DFT results

compound	system	theory	remark	result
an O vacancy in amorphous In-Ga-Zn oxide (In:Ga:Zn = 1:3:6)	154-atom sample no. 5	r2SCAN + transition-state theory	a learned potential made the glass; not checked against measurements	log10 of the defect's diffusivity in cm²/s (at 100 °C, Fermi level at the conduction band minimum, with trapping at charge 0) -22.7; log10 of the defect's diffusivity in cm²/s (at 200 °C, Fermi level at the conduction band minimum, with trapping at charge 0) -18.1; log10 of the defect's diffusivity in cm²/s (at 300 °C, Fermi level at the conduction band minimum, with trapping at charge 0) -15.1; log10 of the defect's diffusivity in cm²/s (at 400 °C, Fermi level at the conduction band minimum, with trapping at charge 0) -13.1
O-vacancy defect in low-density a-InGaZnO4 (5.24 g cm⁻³)	average of all samples	r2SCAN + transition-state theory	a learned potential made the glass; not checked against measurements	log10 of the defect's diffusivity in cm²/s (charge +2, at 100 °C) -22.3; log10 of the defect's diffusivity in cm²/s (charge +2, at 200 °C) -17.8; log10 of the defect's diffusivity in cm²/s (charge +2, at 300 °C) -14.9; log10 of the defect's diffusivity in cm²/s (charge +2, at 400 °C) -12.9
vacant O site in amorphous In–Zn oxide (In:Zn = 5:1)	S3 (174-atom structural model)	HSE06 (relaxed in HSE06) + transition-state theory with r2SCAN prefactors	a learned potential made the glass; not checked against measurements; corrected for the glass's own relaxation	log10 of the defect's diffusivity in cm²/s (charge +2, at 100 °C) -19.1; log10 of the defect's diffusivity in cm²/s (charge +2, at 200 °C) -15.2; log10 of the defect's diffusivity in cm²/s (charge +2, at 300 °C) -12.6; log10 of the defect's diffusivity in cm²/s (charge +2, at 400 °C) -10.8
oxygen vacancy in amorphous indium–gallium–zinc oxide (In:Ga:Zn atomic ratio 1:1:2)	S4 (162-atom structural model)	r2SCAN + transition-state theory	a learned potential made the glass; not checked against measurements; corrected for the glass's own relaxation	log10 of the defect's diffusivity in cm²/s (charge +2, at 100 °C) -15.5; log10 of the defect's diffusivity in cm²/s (charge +2, at 200 °C) -12.5; log10 of the defect's diffusivity in cm²/s (charge +2, at 300 °C) -10.7; log10 of the defect's diffusivity in cm²/s (charge +2, at 400 °C) -9.5
interstitial H in amorphous Ga-Zn oxide (Ga:Zn = 2:1)	168-atom sample no. 1	HSE06 (relaxed in HSE06) + transition-state theory with r2SCAN prefactors	a learned potential made the glass; the activation energy is too high, to judge by measurements	log10 of the defect's diffusivity in cm²/s (charge +1, at 100 °C) -16.6; log10 of the defect's diffusivity in cm²/s (charge +1, at 200 °C) -13.3; log10 of the defect's diffusivity in cm²/s (charge +1, at 300 °C) -11.2; log10 of the defect's diffusivity in cm²/s (charge +1, at 400 °C) -9.7
H_i in amorphous Ga2O3	S1 (180-atom structural model)	HSE06 + transition-state theory with r2SCAN prefactors	a learned potential made the glass; the activation energy is too high, to judge by measurements	log10 of the defect's diffusivity in cm²/s (at 100 °C, Fermi level at the conduction band minimum, with trapping at charge -1) -19.9; log10 of the defect's diffusivity in cm²/s (at 200 °C, Fermi level at the conduction band minimum, with trapping at charge -1) -15.7; log10 of the defect's diffusivity in cm²/s (at 300 °C, Fermi level at the conduction band minimum, with trapping at charge -1) -13.0; log10 of the defect's diffusivity in cm²/s (at 400 °C, Fermi level at the conduction band minimum, with trapping at charge -1) -11.1
interstitial H in amorphous In-Ga-Zn-O with an In:Ga:Zn atomic ratio of 3:2:1	average of all samples	HSE06 (relaxed in HSE06) + transition-state theory with r2SCAN prefactors	a learned potential made the glass; the activation energy is too high, to judge by measurements	log10 of the defect's diffusivity in cm²/s (charge +1, at 100 °C) -17.4; log10 of the defect's diffusivity in cm²/s (charge +1, at 200 °C) -14.0; log10 of the defect's diffusivity in cm²/s (charge +1, at 300 °C) -11.8; log10 of the defect's diffusivity in cm²/s (charge +1, at 400 °C) -10.3
interstitial H in amorphous In-Ga-Zn-O with an In:Ga:Zn atomic ratio of 1:4:1	S6 (174-atom structural model)	r2SCAN + transition-state theory	a learned potential made the glass; the activation energy is too high, to judge by measurements	log10 of the defect's diffusivity in cm²/s (at 100 °C, Fermi level at the conduction band minimum, with trapping at charge -1) -20.5; log10 of the defect's diffusivity in cm²/s (at 200 °C, Fermi level at the conduction band minimum, with trapping at charge -1) -16.3; log10 of the defect's diffusivity in cm²/s (at 300 °C, Fermi level at the conduction band minimum, with trapping at charge -1) -13.6; log10 of the defect's diffusivity in cm²/s (at 400 °C, Fermi level at the conduction band minimum, with trapping at charge -1) -11.7